Calculated properties

Calculations on CH2CHC_ads → CHCHC_ads + H_ads on silicon-terminated TiSi2(111) with the C54 structure with RPBE//rev-vdW-DF2 yield an E_TS − E_IS, with the adsorbed reactant as initial state of 1.07 eV.
Calculations on a Zn atom (neighbours O at 1.91, 1.97, 1.97 and 2.11 Å; nearest metal Ga at 2.79 Å) in InGaZnO4 (amorphous, quench rate = 270 K/ps) (defect-free, melt-quenched sample 5) with r2SCAN (remark: not checked against measurements; a learned potential made the glass) yield an initial-state contribution to the Zn 1s binding energy shift from the average over Zn atoms in the defect-free film of -0.12 eV.
With r2SCAN, we obtain for an In atom (bonded to 6 O; to 5 O without the defect; 3.80 Å from the defect) at interstitial H (charge -1; as H on metal; nearest metals In at 1.7 Å, In at 2.1 Å, Zn at 2.5 Å, In at 3.2 Å and In at 3.4 Å) in amorphous multicomponent oxide with In, Ga and Zn cations in a mole ratio of 2:1:1 (remark: such values missed their lab check, which had only other elements; a learned potential made the glass; usually not the lowest form at this charge; includes a lasting rearrangement of the glass; the sign means little, as η is near 1) a nuclear quadrupole interaction constant C_Q(¹¹⁵In) of 190 MHz and a quadrupole asymmetry parameter η of 0.92.
With transition-state theory on r2SCAN+rVV10, we obtain for the reaction HfCl4 → HfCl3* + Cl* at a full inhibitor layer of butyl(dimethylamino)dimethylsilane (bound by SiMe2(nBu)(NMe2) → SiC8H20N* + ½ H2; 1.3 per nm²), less one molecule per cell, on bare copper(111) (1.48 nm² supercell, gas pressure 10 Pa) (remark: not checked against measurements; the product can fall back, so it assumes a further step that takes 1 s; with estimated vibrations) a log₁₀ of the net reaction rate per surface site (s⁻¹) at 150 °C, side reactions ignored of -0.2, a log₁₀ of the net reaction rate per surface site (s⁻¹) at 250 °C, side reactions ignored of -0.1 and a log₁₀ of the net reaction rate per surface site (s⁻¹) at 350 °C, side reactions ignored of -0.8.
With PBEsol ΔSCF on r2SCAN+rVV10 geometries, we obtain for an O atom (in C6H19AlHfN3O2; bonded to Al and Hf) of the adsorbed product of the step Al-O-H* + Hf(NMe2)4 → Al-O-Hf(NMe2)3* + HNMe2 (earlier: AlMe3 monomer binds at O-H and loses Me as CH4, then H2O replaces the grafted group's Me with OH, releasing CH4 (twice)) on (101) surface of α-cristobalite SiO2 with a single-silanol density of 4.9 nm⁻² (areal coverage of 0.61 per square nanometer) (remark: its lab check passed, but had no case like this; the product may have lower forms) a BE(O 1s) relative to E_vac of the surface prior to adsorption (single-line experimental calibration) of 536.06 eV and an O 1s binding energy shift relative to the substrate peak of -1.88 eV.
Calculations on interstitial H in amorphous In-Ga-Zn oxide (In:Ga:Zn = 1:3:6) (charge +1, as a hydroxyl whose O is bonded to Ga at 1.87 Å, Zn at 2.05 Å, with the next O 1.51 Å from H) with r2SCAN (remark: a learned potential made the glass; this method's wavenumbers just missed their lab check) yield a ν_O-H (harmonic) of 2592 cm-1, a R_O-H of 1.022 angstrom and a H Bader charge of 0.63 e.
Calculations on an O atom (bonded to 2 In and 1 Ga at 1.85 to 2.21 Å) in amorphous In-Ga-Zn oxide (In:Ga:Zn = 3:2:1) (defect-free, quenched sample 2) with r2SCAN with semicore states (remark: such values missed their lab check; a learned potential made the glass) yield an oxygen-17 quadrupolar coupling C_Q of 4.20 MHz.
Calculations on thermal ALD of Ir on Ir(111) from Ir(acac)(CO)2, then (CH3)2NNH2 (doses: 10 Pa for 2 s then 100 Pa for 10 s, with 5 s purges, acac: acetylacetonate) with a mean-field microkinetic model on RPBE//rev-vdW-DF2 (worse than guessing on published processes) (remark: this model missed its lab check; the model has no sink for the precursor's carbon, so any that stays limits growth; no sign that the precursor is stable) yield an atomic layer deposition window, upper temperature (scanned 50–400 °C) of 400 °C.